Within PBE0-D3(BJ)//ωB97X-D3(BJ), the removal of one hydrogen atom from an isolated InH3(C2H4) molecule to leave InH2(C2H4) (remark: not checked against measurements) is found to have a bond dissociation energy at 0 K of 2.78 eV. Within rev-vdW-DF2, MoOCl2/MoSi2(110) (tetragonal phase, Mo/Si-terminated) (remark: this method missed its lab check) is found to have an adsorption energy (negative if bound) of -4.58 eV and a formation energy (against Mo(s), HCl(g), H2O(g) and H2(g)) of -3.50 eV. MoCl5 adsorbed on a full inhibitor layer of butylphosphonic acid (bound by BuPO3H2 + H* → PC4H10O3* + H2; 5.1 per nm²) on H-passivated Si(100)-2×1 with each dimer atom bonded to one H (1.18 nm² supercell) was studied in r²SCAN+rVV10, where its shortest distance from the molecule's Cl to an inhibitor's H equals 2.74 Å and its height of the precursor's Mo above the undisturbed layer's top heavy atom equals 2.2 Å. hexagonal LaNiP (P6_3/mmc, #194) (r2SCAN-optimized geometry) was studied in PBEsol + Boltzmann transport with a constant mean free path (remark: not checked against measurements), where its transverse orbital magnetoresistance Δρ/ρ (averaged over three axes, with field times mean free path at 100 T nm) equals 1.6 %, its transverse orbital magnetoresistance Δρ/ρ (averaged over three axes, with field times mean free path at 1000 T nm) equals 49 %, its longitudinal orbital magnetoresistance Δρ/ρ (averaged over three axes, with field times mean free path at 100 T nm) equals 0.32 % and its longitudinal orbital magnetoresistance Δρ/ρ (averaged over three axes, with field times mean free path at 1000 T nm) equals 4.2 %. Ge on the Ga site in monoclinic gallia (ground-state configuration in each charge state) was studied in r2SCAN (remark: not checked against measurements), where its lowest principal value of the elastic dipole (positive if it expands the crystal) (charge +1, Fermi level at the valence band top) equals -1.8 eV, its middle principal value of the elastic dipole (positive if it expands the crystal) (charge +1, Fermi level at the valence band top) equals -1.0 eV and its highest principal value of the elastic dipole (positive if it expands the crystal) (charge +1, Fermi level at the valence band top) equals -0.5 eV. Within harmonic transition-state theory on r²SCAN+rVV10//rev-vdW-DF2, *HCHO → *CH2 + *O over Ru(10-11) (remark: the same calculation in rev-vdW-DF2 missed its lab check on barriers) is found to have a log10 of the forward rate constant in s⁻¹ (200 °C) of 6.2, a log10 of the forward rate constant in s⁻¹ (300 °C) of 7.4, a log10 of the forward rate constant in s⁻¹ (400 °C) of 8.3, a log10 of the backward rate constant in s⁻¹ (300 °C, per site at unit coverages) of -1.9 and a log10 of the reaction probability per collision from the gas (300 °C) of 0.0. GaEt3 adsorbed on 4H-SiC(0001), with one OH on each top Si atom (coverage 1.02 per nm², intact) was studied in RPBE-D3//r²SCAN+rVV10 (remark: not checked against measurements; an idealized termination), where its adsorption energy (negative if bound) equals -0.69 eV. the aqueous equilibrium C2H10N2²⁺ ⇌ C2H9N2⁺ + H⁺ (ligand, in any protonation state: ethylenediamine) was studied in DLPNO-CCSD(T)/CBS//B3LYP-D4 plus ωB97M-V/SMD solvation with no outer waters and a literature proton hydration energy (remark: the same calculation in ωB97M-V/SMD missed its lab check; the method's mean absolute error on like measurements is 3.2 log units), where its pKa at 25 °C equals 4.8.